Calculated properties

Compound, Space group, Case, Theory, Remark, Result
hexagonal C4SiTl4, P63mc, -, LAK, doubtful: it includes the strain energy of another functional's geometry, heat of formation 1.53 eV per atom
monoclinic Ge2NbSi2W, C2/m, external pressure of 5 GPa, r2SCAN, -, electronic density of states near the Fermi level (within about 0.2 eV) 0.237 states/eV per atom
CoNi3Sn2, P-3m1, -3.6% biaxial strain in the (0001) plane, PET-OMat-S (machine-learned potential), -, E_strained − E_unstrained 41.57 meV per atom; average in-plane stress (σ_xx + σ_yy)/2 (tensile > 0) -12.98 GPa
TaPd6Bi, P4/mmm, -, HSE06, -, electronic density of states near the Fermi level (within about 0.2 eV) 0.489 states/eV per atom
monoclinic Sr3N2 (strontium nitride), C2/m, under uniaxial strain of -1.5% in the [100] direction, r2SCAN, -, a-axis lattice constant 15.70 angstrom; cell length b 4.091 angstrom; unit-cell edge length c 10.12 angstrom; ρ 4.530 g/cm3; average nearest-neighbor distance 2.551 angstrom; shortest N–neighbor distance in the first coordination shell 2.474 angstrom
AgAuZnSiSe4, I-4, -, HSE06, -, heat of formation -0.40 eV per atom
Sr2AgCd, P21/m, -, WC, -, heat of formation -0.31 eV per atom
cubic TiP (titanium monophosphide), Fm-3m, -, r2SCAN, -, elastic stiffness c44 64.42 GPa; isotropic Poisson ratio (VRH) 0.242; longitudinal acoustic velocity (polycrystalline average) 7.870 km s⁻¹; S-wave velocity of the polycrystalline material 4.590 km s⁻¹; Debye temperature from elastic wave velocities 608.3 K
BaSrCa2Se8, P422, on the lattice of BaSrCa2Te8, HSE06, -, effective mass of electrons 0.40 m_e
Au2Al2SeTe3, C2, -, PBEsol+D3, -, calculated electronic band gap 0.24 eV
orthorhombic AlGaS3, Pmm2, -, HSE06, -, calculated electronic band gap 2.87 eV
monoclinic HfN3TiZr, Cm, -, r2SCAN, -, ρ 8.986 g/cm3; average nearest-neighbor distance 2.202 angstrom
monoclinic AuCo2In3Ni4, Pm, +1.5% (001) biaxial strain, vdW-DF-cx, -, magnetic moment 0.39 μ_B/atom
monoclinic Ca2O8SnTi2, C2/m, under uniaxial strain of -3% in the [001] direction, r2SCAN, doubtful, hole effective mass (harmonic mean over directions) 2.635 m_e
monoclinic Hf2PdSbTi4, Pm, -, PET-OMat-S (machine-learned potential), -, V/N 18.3 Å^3/atom
Al2NP, R3m, at 2 GPa, r2SCAN, -, V/N 14.7 Å^3/atom
cubic O6Pb2SnTi, Fm-3m, +0.75% (001) biaxial strain, r2SCAN, -, effective mass of electrons 0.30 m_e
tetragonal Pd6ScTi, P4/mmm, -1% (001) biaxial strain, r2SCAN, doubtful, electronic density of states near the Fermi level (within about 0.2 eV) 0.473 states/eV per atom
monoclinic AuV, P21/m, -, r2SCAN, doubtful, electronic density of states near the Fermi level (within about 0.2 eV) 0.694 states/eV per atom; average Fermi velocity 3.494 10⁵ m/s
orthorhombic AlGaK4Li2P4, I222, -1.5% (001) biaxial strain, HSE06, -, V/N 22.7 Å^3/atom
L12 FePd3, -, under uniaxial strain of -1.6% in the [110] direction, PBEsol, -, ρ 11.14 g/cm3; average nearest-neighbor distance 2.666 angstrom; shortest Pd–neighbor distance in the first coordination shell 2.666 angstrom; maximum first-shell Pd–neighbour separation r_max 2.712 angstrom; average transverse strain 0.492 %
orthorhombic Nb5Sn, Cmmm, -, PET-MAD-S 1.6 (machine-learned potential), -, heat of formation -0.10 eV per atom
tetragonal CdCu2HfSe4, I-42m, under uniaxial strain of +0.5% in the [001] direction, r2SCAN, -, E_strained − E_unstrained 0.057 meV per atom; axial stress under uniaxial loading (tensile positive) 0.175 GPa
rhombohedral Co3CuTa2, R-3m, -, AM05, doubtful: it includes the strain energy of another functional's geometry, heat of formation -0.14 eV per atom
Cd2HfZrN4, P2/m, -, HSE06, -, heat of formation -0.79 eV per atom
orthorhombic FeNi3Pd, Cmcm, -, PET-OMat-S (machine-learned potential), -, softest optical mode frequency at q = 0 (negative if unstable) 104.4 cm⁻¹
tetragonal Ag4F2S, I4/mmm, -, r²SCAN+D3(BJ), -, calculated direct band gap 2.490 eV
rhombohedral AgBaGaPd, R3m, -, SevenNet-0 (machine-learned potential), -, heat of formation -0.52 eV per atom
tetragonal FeGa5Os4, P4/mmm, -1.6% (110) biaxial strain, PBEsol, -, a-axis lattice constant 2.995 angstrom; unit-cell edge length c 14.58 angstrom; ρ 14.80 g/cm3; average nearest-neighbor distance 2.536 angstrom; shortest Fe–neighbor distance in the first coordination shell 2.475 angstrom; maximum first-shell Fe–neighbour separation r_max 2.527 angstrom
tetragonal Cu3NbV2, P4/mmm, -, TM, -, heat of formation 0.14 eV per atom
hexagonal Hf3S, P6322, -, LDA, -, elastic stiffness c33 185.6 GPa; elastic stiffness c44 48.58 GPa; isotropic Poisson ratio (VRH) 0.361; longitudinal acoustic velocity (polycrystalline average) 4.160 km s⁻¹; S-wave velocity of the polycrystalline material 1.940 km s⁻¹; Debye temperature from elastic wave velocities 241.5 K
trigonal O6V2Y, P-31m, -, r2SCAN, -, maximum local spin moment 0.619 μB